r2SCAN+D3(BJ) predicts that In₂S₃ [Pnma] has a hole effective mass (harmonic mean over directions) of 1.212 mₑ.
vdW-DF-cx gives C₁₀H₈BrN₃O₂ [P2₁/m] (+1% biaxial strain in the (001) plane) (remark: doubtful: the k-points may have missed a band edge, or a crossing of bands) a hole effective mass (harmonic mean over directions) of 5.958 mₑ.
DFT-PBEsol gives vacancy-ordered double perovskite PtCs₂I₆ (-0.75% biaxial strain in the (111) plane) (remark: doubtful) a hole effective mass (harmonic mean over directions) of 0.740 mₑ.
optPBE-vdW predicts that MgSc2Se4 [I-4] has a hole effective mass (harmonic mean over directions) of 3.429 mₑ, a shear modulus (VRH average) of 9.21 GPa, an aggregate Young's modulus Y (VRH) of 24.57 GPa, a second-order elastic constant C11 of 30.41 GPa and a second-order elastic constant C12 of 21.06 GPa.